A Ga atom (bonded to 5 O; to 4 O without the defect; 3.33 Å from the defect) at an O vacancy (charge 0; the missing O was bonded to 1 In and 2 Ga; nearest metals Ga at 1.8 Å, In at 1.8 Å, Ga at 2.8 Å, Ga at 3.3 Å and Zn at 3.3 Å) in amorphous mixed oxide of indium, gallium and zinc in the atomic proportions 1:3:2 was studied in r2SCAN (remark: not checked against measurements; a learned potential made the glass; with the core hole its sign may differ), where its initial-state Ga 1s binding energy relative to the average for gallium in the defect-free film equals -0.05 eV and its ΔEB(Ga 1s, initial state) with respect to the same site in the defect-free cell equals -0.06 eV.

An O atom (neighbours Ga at 1.79 Å (which has 4 O), In at 2.09 Å (5 O), In at 2.14 Å (4 O); 2.48 Å from the defect) at interstitial H (charge -1; as H on metal; nearest metals In at 1.9 Å, In at 2.1 Å, Ga at 2.8 Å, In at 3.0 Å and Ga at 3.0 Å) in amorphous In-Ga-Zn oxide (In:Ga:Zn = 1:4:1) was studied in LAK ΔSCF on r2SCAN geometries (remark: not checked against measurements; a learned potential made the glass; usually not the lowest form at this charge; without the cell's charged background, about 0.2 eV higher per unit of positive charge), where its oxygen 1s core-level binding energy minus its mean value in the film without defects equals -0.69 eV.

Within HSE06 on r2SCAN+rVV10 geometries, cation-deficient wurtzite Al₀.₇₅Sc₀.₂₅N with 2.08% of cation sites vacant to compensate O on 6.25% of anion sites ((0001) film at 0% biaxial strain, one quasi-random Al35Sc12N45O3 cell, lowest unconstrained path found for polarization reversal in 48 formula units) is found to have a computed E_gap (at the transition state) of 4.46 eV.

O_i point defect near the interface of a-HfO₂ on a-In₂O₃ (6.9 Å into the amorphous In2O3 from interface 1, bonded to 2 O at charge +2, bonded to 4 In at charge -2) was studied in TASK (remark: one site in one model; a metastable level in HSE06; the glass itself may hold the carrier; its depth differs with its charge; the same calculation in HSE06 missed its lab check), where its Fermi level above the amorphous In₂O₃ VBM at which charge states +2 and +1 have equal formation energy equals 0.44 eV, its Fermi level above the amorphous In₂O₃ VBM at which charge states +1 and 0 have equal formation energy equals 0.89 eV, its Fermi level above the amorphous In₂O₃ VBM at which charge states 0 and -1 have equal formation energy equals 1.03 eV and its Fermi level above the amorphous In₂O₃ VBM at which charge states -1 and -2 have equal formation energy equals 0.49 eV.

atomic O adsorbed on Ni-terminated δ-Ni2Si(100) (axes b < a < c) precovered with 15.3 Si per nm² (1.05 nm² cell) was studied in RPBE//rev-vdW-DF2 (remark: the same calculation in rev-vdW-DF2 missed its lab check on clean surfaces), where its formation energy (reference species: H₂O(g), H₂(g)) equals -1.06 eV and its adsorption energy relative to that on the clean surface (positive = destabilized) equals -1.11 eV.

an additional Cl atom in a-Ir₄₅Ta₅₅ (in one cell, at the highest saddle of the easiest endless path, with nearby atoms Ta 2.33, Ta 2.36, Ta 2.38, Ta 2.46, Ir 2.51 Å away, without zero-point energy) was studied in RPBE on rescaled r2SCAN geometries (remark: not checked against measurements; the glass itself settled at a site, which makes this unsure; a most stable site has a host atom moved to another place, and a lower one may have been missed; an unconverged hop may be higher; for H in metallic glasses such barriers are mostly above the measured ones; a learned potential made the glass), where its activation energy for diffusion equals 3.12 eV.

the gas-phase dissociation Mo(CO)5(thf) → Mo(CO)4(thf) + CO (thf: tetrahydrofuran) was studied in PBE0-D3(BJ)//ωB97X-D3(BJ) (remark: not checked against measurements), where its bond dissociation energy at 0 K equals 1.55 eV.

An In substitutional on Sn neighboring a N substitutional on O (In_Sn–N_O) in rutile tin dioxide (charge +3, spin 1/2, about C1 symmetry, nucleus: Sn with 6 O at 2.02 to 2.24 Å, 3.1 Å from the atom with the most spin) was studied in r2SCAN on HSE06 geometries, where its spin-up minus spin-down electron count in the atom's Voronoi cell equals 0.009 electrons.

Within r2SCAN + T-matrix and Boltzmann transport, a Fe interstitial defect (Feᵢ) in monoclinic gallium oxide (charge +3, 5 unpaired electrons, no free-carrier scattering, averaged over directions) (remark: this method missed its lab check on dopants that give free carriers; the defect's scattering is probably a little low; leaves out scattering by the defect's spin or reorientation) is found to have a n_defect for a 10% reduction in κL at 300 K of 1.4e+19 cm^-3 and a n_defect for a 50% reduction in κL at 300 K of 2.3e+20 cm^-3.

An In atom (bonded to 7 O at 2.20 to 2.52 Å) in amorphous mixed oxide of indium, gallium and zinc in the atomic proportions 5:1:6 (defect-free, quenched sample 7) was studied in r2SCAN (remark: such values missed their lab check, which had only other elements; a learned potential made the glass), where its quadrupole coupling constant C_Q of ¹¹⁵In equals 135 MHz and its ηQ equals 0.82.

Within r2SCAN+rVV10, hydroxylated, reconstructed tetragonal SrTiO₃(001) with a SrO termination, twofold Sr-bridging OH and lattice OH, after adsorbing 5.0 HF per nm² (1.21 nm² cell) (remark: a rebuilt layer, which a real surface needn't reach) is found to have a valence band maximum of the slab's upper half relative to vacuum of -5.65 eV and an E_CBM − E_vac for the slab's top half of -3.07 eV.

Within RPBE//rev-vdW-DF2, the reaction Ru(C2H5)Cp(CO)2* → Ru(C2H5)Cp(CO)* + CO* on Ru(10-15) precovered with 11.8 H per nm² (1.69 nm² cell) (remark: the saddle has no imaginary mode on a rigid slab) is found to have an apparent activation energy relative to the gas-phase reactant of 0.89 eV.